First-principles data

Calculations on a (100) film of LaZnSbO (about 8 Å thick (on the ordered crystal's own axes)) with r²SCAN+D3(BJ) yield an E_vac − E_CBM of 2.30 eV. With PBE+D3(BJ), we obtain for a two-dimensional structure of trigonal ordered InSe₀.₅S₀.₅ (space group P3m1, trigonal) (layer count 2) a CBM effective mass of 0.19 m₀. Calculations on rhombohedral PbSiSe₃ (space group R3m, rhombohedral) with r²SCAN+rVV10 yield a density of electronic states g(E) within roughly 0.4 eV on either side of the Fermi level of 0.163 states/eV per atom. Calculations on W4Te3SSe4 (space group Pm) with DFT-r2SCAN yield a CBM effective mass of 0.49 m₀. Calculations on the As_S defect (site 1 of 3) in trigonal Hf₂ZrS₆ (hafnium zirconium sulfide) (space group P3̄m1, trigonal) (1 out of 24) with MACE-MPA-0+D3(BJ) (machine-learned potential) yield a substitution energy of 2.35 eV. Calculations on a (010) film of PdNiSi2 (about 11 Å thick (on the ordered crystal's own axes)) with DFT-PBE yield a work function of 4.69 eV. Calculations on a neutral Se-on-Te antisite in Sn3Se2Te (space group Immm) (30-atom cell, from the pure elements) with DFT-r2SCAN yield a formation enthalpy of -0.37 eV. Calculations on rhombohedral CdPbSeTe (space group R3m, rhombohedral) with DFT-PBE yield an a of 4.364 angstrom, a c-axis lattice parameter of 21.29 angstrom, a mass per unit volume of 7.466 g cm⁻³, a mean distance to the closest neighbouring atom of 3.008 angstrom and a smallest interatomic separation of 2.930 angstrom. With DFT-PBEsol, we obtain for orthorhombic TaTiGe₂Si₂ (space group F222, orthorhombic) a cell volume per atom of 14.9 Å^3/atom. With optB88-vdW, we obtain for the N_O defect in cubic TaK₂SbO₆ (space group Fm3̄m, cubic) (1 out of 24) a net spin magnetisation per cell of 1 μ_B and a highest spin moment of any atom of 0.451 μ_B. With DFT (LDA), we obtain for the neutral Geᵢ defect in monoclinic SnGe₁₀Si (space group Pm, monoclinic) (24 atoms/cell) a density of electronic states g(E) within roughly 0.4 eV on either side of the Fermi level of 0.194 states/eV per atom. Calculations on the (110) face of L10 GaMn (space group P4/mmm, tetragonal) (slab thickness = 7.6 Å) with DFT-PBE yield a work function of 4.33 eV.